Simulation summary

Calculations on Be3PAs (Pmm2) with DFT-r2SCAN yield a calculated energy gap of 0.56 eV.

Calculations on tetragonal ordered CsCdI2.5Br0.5 (I4/mmm) with MACE-MPA-0 (machine-learned potential) yield a V/N of 43.0 Å3/atom.

Calculations on orthorhombic MgGe2O5 (Cmcm) with DFT-PBE yield a V/N of 11.0 Å3/atom.

With DFT-PBEsol, we obtain for hexagonal LiBaBi (10-10) (P-62m) (7.3-Å-thick slab) an ionization energy of 2.82 eV.

Calculations on orthorhombic Mg2CdS3 (Cmc2_1) with DFT-PBEsol yield an average distance d_avg from Mg to the 4 nearest atoms of 2.444 Å.

With DFT-PBE, we obtain for substitutional silver on the magnesium site (Ag_{Mg}) in cubic CaMgNi4 (F-43m) (1/4 substitution) (remark: doubtful: it includes the strain energy of another functional's geometry) a substitution energy of 0.50 eV.

Calculations on trigonal CaMg2Bi2 (11-20) (P-3m1) (4.8-Å-thick slab) with PET-OMAD-S (machine-learned potential) yield a γ_surf of 0.52 J/m².

With PET-OMAD-S (machine-learned potential), we obtain for a neutral arsenic-on-copper antisite defect (As_{Cu}) in tetragonal SrCu2As2 (I4/mmm) (relative to the pure elements, supercell of 25 atoms) an E_f of 1.59 eV.